crystal; system; method; remark; result
the 180° domain wall on (100) in polar orthorhombic (Pca21) Hf0.5Zr0.5O2; with the tetragonal pattern kept and the polar layers shifted by half a cell, cations ordered in planes that alternate along c, at -2% biaxial strain across the polar axis; r2SCAN+rVV10; -; "d_mean(Hf) inside a domain 2.126 Å; d_mean(Zr) inside a domain 2.142 Å; avg. Hf bond length, DW region 2.163 Å; avg. Zr bond length, DW region 2.177 Å; ⟨d(Hf)⟩, saddle point of wall motion 2.178 Å; ⟨d(Zr)⟩, saddle point of wall motion 2.187 Å"
the 180° domain wall on (010) in polar orthorhombic (Pca21) Hf0.889La0.056Ta0.056O2; with the tetragonal pattern kept and the polar layers in register, one random arrangement of 216 sites; r2SCAN+rVV10; -; "d_mean(Hf) inside a domain 2.150 Å; d_mean(La) inside a domain 2.383 Å; d_mean(Ta) inside a domain 2.070 Å; avg. Hf bond length, DW region 2.155 Å; avg. Ta bond length, DW region 2.003 Å"
baddeleyite-type TiO2 with 3 Hf for Ti in 8 formula units; single SQS, zero stress, space group P1; r2SCAN+rVV10; "not checked against measurements; the baddeleyite-type cell's phonons weren't tested"; "average Hf–ligand bond length 2.098 Å; effective CN of Hf atoms 6.7; average Ti–ligand bond length 1.997 Å; effective CN of Ti atoms 6.1"
180° wall with an (010) wall plane in the polar o-phase (Pca2_1) of Hf0.500Zr0.500O2; tetragonal pattern carried through the wall, polar layers unshifted, one random solid-solution snapshot, N = 216 sites; r2SCAN+rVV10; -; "d_mean(Hf) inside a domain 2.145 Å; d_mean(Zr) inside a domain 2.158 Å; avg. Hf bond length, DW region 2.162 Å; avg. Zr bond length, DW region 2.177 Å"